Simulation summary

We ran DFT (PBE) on a 2D slab of GaNaSSe (remark: doubtful) and found that its work function is 5.02 eV. When Ca2FeI6 in Fm-3m is calculated with DFT-LDA (remark: doubtful), the density of states within about 0.2 eV of the Fermi level is 0.152 states/eV per atom.